DFT results

PBEsol predicts that the band of the Si-O stretch of OH bonded to Si (the 3rd highest in wavenumber of 3 such; one mode per cell) at the reacting site after the step O-H* + Si(nPr)(OMe)3 → O-Si(OMe)3* + C3H8 on α-cristobalite SiO2(101) surface with 4.9 single silanol groups per nm² (in-plane cell area of 1.6 nm²) (remark: not checked against measurements; the product may have lower forms) has a surface-normal component of the infrared intensity per cell of 27 km/mol.
r2SCAN+rVV10 predicts that the band of the bend of SiH bonded to three Si (4 modes per cell) at the reacting site after the step SiHCl3(g) → SiHCl2* + Cl* (at two bonded surface atoms (bare Ge and bare Ge)) on otherwise H-terminated Si(110) (in-plane cell area of 1.3 nm²) (remark: not checked against measurements; the product may have lower forms) has a surface-normal component of the infrared intensity per cell of 2.9 km/mol.
PBEsol gives the band of the antisymmetric N-H stretch of hydrogen-bonded NH2 bonded to Hf and Si (one mode per cell) at the reacting site before the step N-H* + N-HfCl3* → (N)2HfCl2* + HCl (earlier: HfCl4 binds at N-H and loses Cl as HCl) on β-Si3N4(0001) with 6.0 NH2 and 6.0 NH per nm² (1.5 nm² cell) (remark: not checked against measurements; rough, from few k-points) an in-plane IR intensity per cell (x + y) of 350 km/mol.
r2SCAN+rVV10 gives the band of the O-H stretch of OH bonded to Ga (one mode per cell) at the reacting site before the step O-SiH2(NEt2)* + H2O → O-SiH2(OH)* + HNEt2 (earlier: SiH2(NEt2)2 binds at O-H and loses NEt2 as HNEt2) on amorphous InGaZnO4 surface with 6.9 OH groups per nm² (in-plane cell area of 1.2 nm²) (remark: not checked against measurements; one small patch, and a learned potential made the glass) a surface-normal component of the infrared intensity per cell of 2.2 km/mol.
PBEsol gives the band of the rock of CH3 bonded to Mo and Si (the 3rd highest in wavenumber of 3 such; one mode per cell) at the reacting site after the step SiHMe3 → SiMe3* + H* on bare (110)-oriented Mo (in-plane cell area of 1.1 nm²) (remark: not checked against measurements; the product may have lower forms) a surface-normal component of the infrared intensity per cell of 0.0 km/mol.
PBEsol predicts that the band of the Ge-H stretch of GeH bonded to three Ge (one mode per cell) beside the reacting site before the step SiH3CH3(g) → SiH2CH3* + H* (at two bonded surface atoms (bare Ge and bare Ge)) on otherwise H-covered Ge(110) (1.4 nm² cell) (remark: not checked against measurements) has a surface-normal component of the infrared intensity per cell of 14 km/mol.
rev-vdW-DF2 gives the band of the bend of OH bonded to two Ir (2 modes per cell) at the reacting site before the step OH* → O* + H* (earlier: OH is adsorbed alone) on bare (111)-oriented Ir (in-plane cell area of 1.0 nm²) (remark: not checked against measurements) a surface-normal component of the infrared intensity per cell of 58 km/mol.
PBEsol predicts that the band of the Si-O stretch of O bonded to Hf and Si (one mode per cell) at the reacting site after the step O-H* + SiMe3Cl → O-SiMe3* + HCl on hydroxylated m-HfO2(-111) with 2.3 terminal and 2.3 bridging OH groups per nm² (in-plane cell area of 1.3 nm²) (remark: not checked against measurements; the product may have lower forms; rough, from few k-points) has an in-plane IR intensity per cell (x + y) of 18 km/mol.
PBEsol gives the band of the symmetric C-H stretch of CH3 bonded to N (one mode per cell) at the reacting site after the step SiMe3(NMe2) → SiMe3* + NMe2* on bare hexagonal La2O3(0001) (in-plane cell area of 1.2 nm²) (remark: not checked against measurements; the product may have lower forms; rough, from few k-points) an in-plane IR intensity per cell (x + y) of 52 km/mol.